First-principles data

[LDA] Nb5Mn (space group P4/mmm, no. 123): N(E) within ~0.2 eV of EF = 0.963 states/eV per atom
[optB88-vdW] VCo3B2 (space group P6/mmm, no. 191): N(E) within ~0.2 eV of EF = 0.819 states/eV per atom